Crystal & System & Theory & Remark & ²H C_Q [MHz] & EFG asymmetry parameter η \\
\hline
amorphous InGaZnO4 of low density (4.75 g/cm³) & H atom (of a hydroxyl; nearest O at 0.976 and 2.17 Å; its O has In at 2.24 Å (which has 6 O), In at 2.25 Å (6 O), In at 2.26 Å (5 O)) at interstitial H (charge -1; as a hydroxyl; nearest metals In at 2.7 Å, In at 2.8 Å, In at 2.8 Å, Ga at 2.8 Å and Ga at 2.9 Å) & r2SCAN & such values missed their lab check, which had only other elements; a learned potential made the glass; it may ionize in a larger cell; metals trap two of the electrons, and in HSE06 such forms are almost never as stable as charge +1; includes a lasting rearrangement of the glass & 0.266 & 0.04 \\